Calculated properties

reaction Al(CH3CH(CH2)CH3)2(acac)* → Al(CH3CH(CH2)CH3)(acac)* + CH3CH(CH2)CH3* on Al/Cu-terminated θ-CuAl2(101), acac: acetylacetonate by RPBE//rev-vdW-DF2 (remark: the reactant is unbound in this method, so this means little) → reaction barrier measured from the adsorbed reactant 0.60 eV
the reaction AlH2F* → AlH2* + F* on Al-terminated NiAl(100) by r²SCAN+rVV10//rev-vdW-DF2 (remark: the same calculation in rev-vdW-DF2 missed its lab check) → reaction barrier measured from the adsorbed reactant 0.47 eV, Ea,app (from the gas-phase reactant) -2.47 eV
TiSi₂(111) surface reaction SiH₂I₂* → SiHI₂* + H* (C54 structure, Si-terminated slab, 8.8 at./nm² of preadsorbed Br), surface cell area 1.36 nm² by optB88-vdW//rev-vdW-DF2 (remark: the same calculation in rev-vdW-DF2 missed its lab check on clean surfaces' barriers; the surface itself rearranges; the layer rearranges into a lower form than its reference; the layer has a lower arrangement that the search missed; the barrier may be too high, as the path starts above the reactants' lowest state; counts from the reactant's rearranged layer; the top may be too high, as its layer is in a higher form than the reactant's; the search may have missed a lower arrangement of the layer; may include a further rebuilding of the surface; the layer is metastable) → reaction barrier measured from the adsorbed reactant 2.13 eV
bond scission step Si(CH₃)₂(OC(CH₃)(CHC(CH₃)(O)))(ad) → Si(CH₃)(OC(CH₃)(CHC(CH₃)(O)))(ad) + CH₃(ad) at the (111) face of Pt by optB88-vdW//rev-vdW-DF2 (remark: the same calculation in rev-vdW-DF2 missed its lab check) → reaction barrier measured from the adsorbed reactant 0.56 eV
elementary step *BOC(CF₃)(CHC(CF₃)(O)) → *hfac + *B over Rh(100), hfac: hexafluoroacetylacetonate by RPBE//rev-vdW-DF2 → reaction barrier measured from the adsorbed reactant 0.98 eV
the reaction CHCHCHC* → CCHCHC* + H* on Ir(100) by rev-vdW-DF2 (remark: this method missed its lab check) → reaction barrier measured from the adsorbed reactant 0.56 eV
the reaction Mo(PhEt)2* → Mo(cyclo[C(CHCH3)CHCHCHCHCH])(PhEt)* + H* on Mo(110) precovered with 9.1 H per nm², 1.75 nm² cell, PhEt: ethylbenzene by rev-vdW-DF2 (remark: this method missed its lab check on clean surfaces' barriers) → reaction barrier measured from the adsorbed reactant 0.33 eV
the reaction N(CH3)2* → CH3NCH2* + H* on Ni/Si-terminated NiSi(010) (axes b < a < c) by optB88-vdW//rev-vdW-DF2 (remark: the same calculation in rev-vdW-DF2 missed its lab check; the barrier may be too low, as DFT didn't follow the whole path) → reaction barrier measured from the adsorbed reactant 0.71 eV
reaction cyclo[C(CH₂)CHCHCHCH]* → cyclo[C(CH)CHCHCHCH]* + H* on Si-terminated HfSi(210) (axes b < c < a) by RPBE//rev-vdW-DF2 → reaction barrier measured from the adsorbed reactant 1.33 eV, Ea,app (from the gas-phase reactant) 0.12 eV
the reaction Hf(MeCp)2(NH3)* → Hf(MeCp)(NH3)* + (MeCp)* on Hf/N-terminated HfN(100) by optB88-vdW//rev-vdW-DF2 (remark: the same calculation in rev-vdW-DF2 missed its lab check) → reaction barrier measured from the adsorbed reactant 0.52 eV
BH₂N(C(CH₃)(NCH(CH₃)₂))(CH(CH₃)₂)* → BHN(C(CH₃)(NCH(CH₃)₂))(CH(CH₃)₂)* + H* on Cu(111) by optB88-vdW//rev-vdW-DF2 (remark: the same calculation in rev-vdW-DF2 missed its lab check; a lower, chelated state may have been missed) → reaction barrier measured from the adsorbed reactant 0.69 eV
surface reaction Ru(CO)₅_ads → Ru(CO)₄_ads + CO_ads on Ru(0001) with a H precoverage of 7.5 × 10¹⁴ atoms/cm², surface cell area 1.59 nm² by r²SCAN+rVV10//rev-vdW-DF2 (remark: the same calculation in rev-vdW-DF2 missed its lab check on clean surfaces' barriers; a ligand is bound by another atom than usual; it may split as it lands) → reaction barrier measured from the adsorbed reactant 0.24 eV
SiCl₂I₂* → SiClI₂* + Cl* elementary reaction on Si-terminated ZrSi₂ ((021) facet, axes c < a < b) by RPBE//rev-vdW-DF2 (remark: the path may rise further; only an estimate, as no saddle converged; the reactant is unbound in this method, so this means little) → reaction barrier measured from the adsorbed reactant 0.04 eV
reaction Ru(EtCp)2* → Ru(EtCp)* + (EtCp)* on Al-terminated RuAl(100) precovered with 1.2 (EtCp) per nm², surface cell area 1.61 nm² by optB88-vdW//rev-vdW-DF2 (remark: the same calculation in rev-vdW-DF2 missed its lab check on clean surfaces' barriers; the barrier may be too high, as the path starts above the reactants' lowest state; the layer rearranges into a higher form than its reference, and a lower one may exist; the search may have missed a lower arrangement of the layer; the saddle is mainly another motion than the bond's breaking) → reaction barrier measured from the adsorbed reactant 2.48 eV, Ea,app (from the gas-phase reactant) 1.33 eV
Al(CH₃)₃(ads) → Al(CH₃)₂(ads) + CH₃(ads) on Al₃Ti(110) (Al termination, Al precoverage 17.1 nm⁻²), surface cell area 1.4 nm² by r²SCAN+rVV10//rev-vdW-DF2 (remark: the same calculation in rev-vdW-DF2 missed its lab check on clean surfaces' barriers; the surface itself rearranges) → reaction barrier measured from the adsorbed reactant 0.28 eV, Ea,rev (from separately adsorbed products) 0.49 eV, Ea,app (from the gas-phase reactant) -0.41 eV
reaction AlCpCl2* → AlCpCl* + Cl* on Al-terminated Ni2Al3(10-11) by RPBE//rev-vdW-DF2 → reaction barrier measured from the adsorbed reactant 0.67 eV, Ea,app (from the gas-phase reactant) -0.79 eV